Computed values

formula & case & functional & remark & surface energy γ (mean of both faces, relative to the crystal and free H2O at 0 K) [J/m^2] & integral adsorption energy per H2O, starting from the uncovered film (negative for exothermic uptake) [eV] \\
\hline
freestanding (110)-oriented nonpolar Pbcn ZrO2 thin film with a thickness of 4 cation layers & hkl in the 5.0 × 5.6 × 5.2 Å cell setting, 3 H2O/39 Å² adsorbed on each face & PBEsol on r2SCAN+rVV10 geometries & the same calculation in r2SCAN+rVV10 missed its lab check; the Pbcn crystal isn't quite a minimum; it may have no barrier to the lower form; only metastable & -0.39 & -1.395 \\